formula & symmetry & system & method & remark & result \\
\hline
amorphous InGaZnO4 cooled from the melt at 270 K/ps & - & metal with a share of the trapped electrons at an O vacancy holding one H (charge -1; with two electrons trapped on metals) & HSE06 ΔSCF on r2SCAN geometries & not checked against measurements; a learned potential made the glass; without the cell's charged background, about 0.2 eV higher per unit of positive charge; most sites may ionize in a larger cell; some sites include a lasting rearrangement of the glass; most sites are probably less stable than at charge +1 & mean shift in Ga 2p core-electron binding energy (ΔCEBE) across 4 sites where the atom is gallium, measured from that element's average in the defect-free film -0.82 eV; minimum Ga 2p core-level shift (CLS) across 4 Ga sites, referenced to the mean Ga binding energy in the defect-free film -1.07 eV; Ga 2p binding energy minus its mean over Ga atoms in the defect-free film, highest of 4 sites where the atom in question is Ga -0.67 eV \\
formation of HCl* and Zn* from ZnCl* and H* on W(110) & - & - & optB88-vdW//rev-vdW-DF2 & the same calculation in rev-vdW-DF2 missed its lab check; no saddle was found on the path & energy barrier of the proposed pathway from the isolated adsorbed reactants 2.16 eV \\
β-Si3N4 & - & Pt_Si, net spin 0 μB at charge 0 and 1 μB at charge -1 & HISS & - & configuration-coordinate difference ΔQ between the q = 0 and q = -1 equilibrium geometries 3.23 amu^½ Å; maximum ionic displacement between the 0 and -1 charge states 0.27 angstrom \\
gaseous SbH3⁻ & - & doublet, anion of: antimony trihydride & ωB97X-D3(BJ) & the ion is at best metastable & zero-point energy 0.387 eV \\
freestanding (111)-oriented ZrO2 thin film 8 cation layers thick, cut from the ferroelectric orthorhombic Pca2_1 phase & - & polar axis c, in-plane lattice relaxed, with areas as cut, bare & r2SCAN+rVV10 & not checked against measurements & mid-film polar off-centering as a proportion of bulk, measured along the bulk off-centering direction 74 %; size of the in-plane polar shift between the cation and anion sublattices in the middle of the film 0.218 angstrom; polar shift of the cation sublattice against the anion sublattice at the slab center, toward the positive face 0.063 angstrom \\
m-HfO2 & - & Sn_Hf, charge -2, no free-carrier scattering, 1e20 defects/cm³, averaged over directions & PBEsol (partly with r2SCAN force constants) + T-matrix and Boltzmann transport & the same calculation in r2SCAN missed its lab check on dopants that give free carriers; the host's anharmonic force constants fit less well than usual & phonon thermal conductivity at 300 K with the defect's mass mismatch but unchanged force constants 12.9 W/m-K \\
polar orthorhombic (Pca21) ZrO2 with Er on 6.25% of the cation sites and compensating vacancies on 1.56% of the O sites & - & (001) film at +2% biaxial strain, one quasi-random Zr30Er2O63 cell, single domain, axis 1 the long one and 3 along the polarization as counted from fluorite & r2SCAN+rVV10 & not checked against measurements & elastic modulus C11 250 GPa; elastic modulus C22 348 GPa; elastic modulus C33 337 GPa; elastic modulus C23 107 GPa; elastic modulus C13 75 GPa; elastic modulus C12 78 GPa \\
wurtzite Ga0.75Sc0.25N with Lu on 8.33% of the cation sites & - & stress-free, one quasi-random Ga32Sc12Lu4N48 cell & r2SCAN+rVV10 & - & effective coordination number (ECN) of Ga 4.0; average bond length of Ga 1.961 angstrom; effective coordination number (ECN) of Lu 4.0; average bond length of Lu 2.155 angstrom; effective coordination number (ECN) of Sc 4.0; average bond length of Sc 2.084 angstrom \\
gas-phase dissociation Al(CH2SiMe3)Cl2 → Al(CH2SiMe3)Cl + Cl & - & - & r2SCAN-D4//ωB97X-D3(BJ) & not checked against measurements & ΔE_diss(0 K) 5.03 eV \\
manganese–mercury neutral-atom pair in isolation & - & lowest electronic state found, relative to the separate atoms & scalar-relativistic CCSD(T) & not checked against measurements & interatomic potential at 2 Å 3.940 eV; interatomic potential at 2.2 Å 1.864 eV; interatomic potential at 2.4 Å 0.866 eV; interatomic potential at 2.6 Å 0.388 eV; interatomic potential at 2.8 Å 0.166 eV \\
third saddle point on the path by which H3PO4 cleaves the Si–N bond of the silicon nitride model compound Si(NH2)2F-NHSiH3 in water & - & 3 further explicit waters, etchant at 1 mol/L, associative path; at this point: Si-O forms & ωB97M-V/SMD//B3LYP-D4 & - & WBI(Si–N_leaving) 0.75; IAO partial charge of the central Si 1.84 e; IAO charge q(N) of the leaving atom -1.20 e; WBI of the forming Si–O bond 0.14 \\
dissociative ionization of gas-phase AlF3 by electron impact to give AlF2⁺ + F + 2e⁻ & - & - & ωB97M-V//ωB97X-D3(BJ) & not checked against measurements & thermodynamic threshold energy at 0 K 15.22 eV \\
polar orthorhombic (Pca21) ZrO2 with La on 6.25% of the cation sites, Ge on 3.12% of the cation sites and compensating vacancies on 1.56% of the O sites & - & stress-free, one quasi-random Zr29La2GeO63 cell & HSE & not checked against measurements; the polar phase is strongly distorted & computed VBM–CBM gap (counting any defect levels) 5.38 eV \\
In-Ga-Zn oxide (amorphous, 2:1:3 metal atomic ratio) & - & O atom (of a hydroxyl; neighbours Zn at 1.98 Å (which has 4 O), Zn at 2.00 Å (4 O), Zn at 2.09 Å (4 O); H at 1.022 Å; 1.02 Å from the defect) at interstitial H (charge +1; as a hydroxyl; nearest metals Zn at 2.3 Å, Zn at 2.3 Å, Zn at 2.7 Å, Zn at 2.7 Å and Ga at 2.8 Å) & HSE06 ΔSCF on r2SCAN geometries & a learned potential made the glass; without the cell's charged background, about 0.2 eV higher per unit of positive charge & ΔE_B(O 1s) with respect to the pristine-film O average 0.92 eV \\
interstitially F-doped (101) twin boundary of C54-TiSi2 & - & 1.24 solute atoms per nm², with a the shortest axis and c the longest & GGA-PBEsol & not checked against measurements & ΔE_seg, most stable site, referenced to the like site in bulk TiSi2 (negative for binding) -0.25 eV \\
methylated a-SiO2 slab modeling SiOCH, bearing 2.8 Si-CH3 groups and 1.4 OH groups per nm² & - & reaction [C2H3O2]* + MoCl5 → Cl* + [C2H3O2]MoCl4 at a full inhibitor layer of acetic acid (bound by AcOH + OH* → C2H3O2* + H2O; 0.7 per nm²), 1.45 nm² cell, gas at 10 Pa & transition-state theory on HSE06-D3(BJ)//r2SCAN+rVV10 & not checked against measurements; from a constrained structure, not a true saddle; one patch of a glass that a learned potential made; the slab may have a lower form; with estimated vibrations & k_B T² d ln k/dT for the reaction from the adsorbed state at 400 °C 1.27 eV; common logarithm of the forward reaction rate coefficient (per second, from the adsorbed state) at 400 °C 2.3; lg(k_rev/s⁻¹), T = 400 °C 5.5; decadic logarithm of the reaction probability per incident molecule at 400 °C -10.4 \\
Rh(C2H5)(CO)2 adsorbed on Al/Rh-terminated RhAl(110) & - & - & optB88-vdW//rev-vdW-DF2 & the same calculation in rev-vdW-DF2 missed its lab check & formation energy referenced to solid Rh and gas-phase CH4, H2O and H2 3.51 eV \\
a-SiCN:H with 21 at.% H (modeled as Si46N32C26H28) & - & reaction Si-H + H2O → Si-OH + H2 of one molecule with one Si-H bond, at one 1.46 Å bond picked as typical, with the attacked Si bonded to 1 H and 3 N, and the leaving H to 1 Si & PBE0-D3(BJ) on r2SCAN+rVV10 geometries & barely checked against measurements; the glass is a bond-switching model; this glass's gap and easiest reactions may be those of defects; probably about 0.2 eV too low, to judge by coupled cluster on molecules & saddle-point energy (isolated molecule + pristine glass taken as zero) 1.79 eV \\
oxygen interstitial near the heterointerface of an amorphous HfO2 film on amorphous SiO2 & - & 1.8 Å into the amorphous HfO2 from interface 2, bonded to 4 Hf at charge +2, bonded to 2 Hf + 1 Si at charge -2 & HSE & one site in one model; the defect moves or rebonds away from this site; this method missed its lab check & Fermi-contact term A_iso for O-17, atom of highest spin density, q = -1 -64.4 MHz \\
cubic OsSi & Pm-3m & off-center O_Os & GGA-PBEsol & not checked against measurements & relative formation energy of O (most stable site = 0) under extreme Os-rich conditions, at which a native defect forms at no energy cost 0.52 eV; relative formation energy of O (most stable site = 0) under extreme Si-rich conditions, at which a native defect forms at no energy cost 0.00 eV; relative formation energy of O (most stable site = 0) at chemical potentials midway between the two limits 0.00 eV \\
SiHFCl → SiFCl + H (gas phase) & - & - & r2SCAN-D4//ωB97X-D3(BJ) & not checked against measurements & ΔE_diss(0 K) 2.11 eV \\
Al(CH3)Cl adsorbed on Al-terminated Al3Ti(110) & - & - & optB88-vdW//rev-vdW-DF2 & the same calculation in rev-vdW-DF2 missed its lab check & formation energy referenced to solid Al and gas-phase CH4, HCl and H2 -1.81 eV \\
polar orthorhombic (Pca21) ZrO2 with La on 6.25% of the cation sites and compensating vacancies on 1.56% of the O sites & - & (111) film at +2% biaxial strain, one quasi-random Zr30La2O63 cell & r2SCAN+rVV10 & - & cell volume normalised by the number of cation sites 35.32 Å3; mean polar off-site displacement of the anion sublattice from fluorite 0.249 angstrom; σ_∥ (mean in-plane stress, tensile positive) 5.6 GPa \\
amorphous In-Ga-Zn oxide (In:Ga:Zn = 1:3:2) & - & Zn atom (bonded to 4 O; 3.82 Å from the defect) at an O vacancy holding two H (charge 0; as two H on metals; the missing O was bonded to 2 In and 1 Ga; nearest metals In at 1.8 Å, Ga at 1.8 Å, In at 2.3 Å, Ga at 3.1 Å and Ga at 3.2 Å) & r²SCAN & such values missed their lab check; a learned potential made the glass & ⁶⁷Zn quadrupole coupling constant (C_Q) 21.9 MHz; quadrupole asymmetry parameter η 0.46 \\